At the r2SCAN on r2SCAN+rVV10 geometries level, one N2 molecule in amorphous SnO2 (remark: not checked against measurements; a learned potential made the glass; for the intact gas, which may also react with the glass) shows a solution energy at the most stable site (relative to the free gas, negative if bound, median of 5 cells) of 1.88 eV.